Calculated properties

## PtNiF2 in R-3m, (11-20)-oriented surface, 8.4 Å thick layer
r²SCAN results
largest spin moment on one atom: 1.734 μB

## Mg2Cr2O7 in C2/m, (110) surface, 14.8 Å film
LDA results
largest spin moment on one atom: 1.690 μB

## Cr2TiO4 in C2/c
PBEsol results
largest spin moment on one atom: 2.858 μB

## MoCo2Pt in I-4m2, (100)-oriented surface, 3.7 Å thick layer
r²SCAN results
largest spin moment on one atom: 1.957 μB

## SrAgCrTe3 in P2_1/m, (010)-oriented surface, 8.4 Å thick layer
BEEF-vdW results
largest spin moment on one atom: 3.251 μB

## GeGaSbSe, Au substituting for Ge in a sheet, 1 in 9
HSE06 results
largest spin moment on one atom: 0.160 μB

## GdTlS2 in R-3m
TM results
largest spin moment on one atom: 6.754 μB

## Sc2V2O7 in C2/m
PBEsol+SOC results
largest spin moment on one atom: 0.959 μB
largest orbital moment on one atom, in size: 0.022 μB

## β-MgMoO4, Si replacing O (site 2 of 5), on 1 of 32 sublattice sites
r²SCAN+rVV10 results
remark: doubtful: differences from other cells or methods may come from unequal k-meshes, smearings or other settings
largest spin moment on one atom: 0.423 μB

## SiO2 in P6322, Re substituting for Si, 25% Re
HSE06 results
remark: doubtful: differences from other cells or methods may come from unequal k-meshes, smearings or other settings
largest spin moment on one atom: 0.805 μB

## RuAgF6 in R-3
PBEsol results
largest spin moment on one atom: 1.988 μB

## Ti3CoZn2 in P4/mmm, (101) surface, 11.5 Å film
r²SCAN results
remark: doubtful: two programs disagree under PBEsol
largest spin moment on one atom: 1.388 μB

## ScCo in Pm-3m, (110) surface, 13.0 Å film
TASK results
largest spin moment on one atom: 1.604 μB

## BaCu4O4 in P4/nbm
HSEsol results
largest spin moment on one atom: 0.446 μB

## Ca5CoO6 in C2/m
r²SCAN+rVV10 results
largest spin moment on one atom: 2.668 μB

## NiRhF6 in R-3
r²SCAN+rVV10 results
largest spin moment on one atom: 1.808 μB

## Y2Si2O7 in P2_1/m, Ta replacing Y, on 1 of 8 sublattice sites
PBEsol results
remark: doubtful: two programs disagree under PBEsol
largest spin moment on one atom: 0.988 μB

## AlB3N4 in P-43m, neutral Al vacancy, 64-atom cell
r²SCAN results
remark: doubtful
largest spin moment on one atom: 0.497 μB

## quadruple perovskite CaCu3Mn4O12 in Im-3
PBEsol+U results
remark: doubtful: the moment doesn't fit the electron count, so bands are partly filled on this k-mesh
largest spin moment on one atom: 3.239 μB

## BaSr2CrF8 in P-1
PBEsol results
largest spin moment on one atom: 3.167 μB

## NaTbS2 in R-3m
BLYP+U results
largest spin moment on one atom: 5.814 μB

## Hf2WIrO8 in Cmmm
optB86b-vdW results
remark: doubtful
largest spin moment on one atom: 0.149 μB

## Th3NpO4Se4 in I4mm
HSE06 results
largest spin moment on one atom: 3.199 μB

## Mg3MnO4 in Cmmm
r²SCAN results
largest spin moment on one atom: 4.342 μB